[DFT (r2SCAN)] Al2Co4ScTi (P4/mmm, No. 123): Ti quadrupolar coupling constant C_Q (absolute value) = 2.24 MHz, highest ν_NQR(Ti) = 0.443 MHz, principal component of the electric field gradient at the cobalt site = 0.34 ×10²¹ V/m², η of the EFG at Co = 0.55, Co quadrupolar coupling constant C_Q (absolute value) = 3.47 MHz, highest ν_NQR(Co) = 0.720 MHz
[r2SCAN+rVV10] sodium tetraphenylboron (C24H20BNa) (I-42m, No. 121): B quadrupolar coupling constant C_Q (absolute value) = 0.087 MHz, highest ν_NQR(B) = 0.044 MHz
[DFT (r2SCAN)] Ca2Cu2GePd5 (P4/mbm, No. 127): Cu quadrupolar coupling constant C_Q (absolute value) = 29.3 MHz, highest ν_NQR(Cu) = 15.6 MHz
[DFT (r2SCAN)] BaPdCuSi (R3m): Pd quadrupolar coupling constant C_Q (absolute value) = 184 MHz, highest ν_NQR(Pd) = 55.1 MHz, principal component of the electric field gradient at the copper site = 7.33 ×10²¹ V/m², η of the EFG at Cu = 0.00, Cu quadrupolar coupling constant C_Q (absolute value) = 39.0 MHz, highest ν_NQR(Cu) = 19.5 MHz
[DFT (r2SCAN)] Ca2CuN2Rh (Pmmm, No. 47): Cu quadrupolar coupling constant C_Q (absolute value) = 51.3 MHz, highest ν_NQR(Cu) = 26.5 MHz, principal component of the electric field gradient at the rhodium site = -17.4 ×10²¹ V/m², η of the EFG at Rh = 0.01
[DFT (r2SCAN)] CaIn2Zn9 (R-3m, No. 166): In quadrupolar coupling constant C_Q (absolute value) = 63.5 MHz, highest ν_NQR(In) = 10.6 MHz
[r2SCAN+rVV10] Cs2TcOBr5 (I4mm): Tc quadrupolar coupling constant C_Q (absolute value) = 65.7 MHz, highest ν_NQR(Tc) = 11.0 MHz, principal component of the electric field gradient at the oxygen site = -5.63 ×10²¹ V/m², η of the EFG at O = 0.00, O quadrupolar coupling constant C_Q (absolute value) = 3.48 MHz, highest ν_NQR(O) = 1.04 MHz
[DFT (r2SCAN)] Ag6AlMg (P-6m2, No. 187): Al quadrupolar coupling constant C_Q (absolute value) = 0.201 MHz, highest ν_NQR(Al) = 0.060 MHz
[r2SCAN+rVV10] K2S3Zr (Cmcm, No. 63): Zr quadrupolar coupling constant C_Q (absolute value) = 14.9 MHz, highest ν_NQR(Zr) = 4.21 MHz
[DFT (r2SCAN)] GaLa6Zn2 (Fmmm, No. 69): Ga quadrupolar coupling constant C_Q (absolute value) = 2.48 MHz, highest ν_NQR(Ga) = 1.24 MHz
[r2SCAN+U] CaNiO3 (I4/mcm, No. 140): Ni quadrupolar coupling constant C_Q (absolute value) = 5.78 MHz, highest ν_NQR(Ni) = 2.89 MHz
[DFT (r2SCAN)] CGeTi2 MAX phase: Ge quadrupolar coupling constant C_Q (absolute value) = 102 MHz, highest ν_NQR(Ge) = 17.0 MHz, principal component of the electric field gradient at the carbon site = 0.15 ×10²¹ V/m², η of the EFG at C = 0.00
[r2SCAN+rVV10] C18H12N2O2Pt (P2_1/c, No. 14): O quadrupolar coupling constant C_Q (absolute value) = 7.99 MHz, highest ν_NQR(O) = 2.36 MHz
[r2SCAN+U] Li2CoSi2O6 (Fdd2): Co quadrupolar coupling constant C_Q (absolute value) = 15.4 MHz, highest ν_NQR(Co) = 3.29 MHz, principal component of the electric field gradient at the silicon site = -2.86 ×10²¹ V/m², η of the EFG at Si = 0.72
[DFT (r2SCAN)] ZnNb2Se4 (C2/m): Nb quadrupolar coupling constant C_Q (absolute value) = 17.0 MHz, highest ν_NQR(Nb) = 2.83 MHz
[DFT (r2SCAN)] Au6CuIn (Amm2, No. 38): In quadrupolar coupling constant C_Q (absolute value) = 25.9 MHz, highest ν_NQR(In) = 4.18 MHz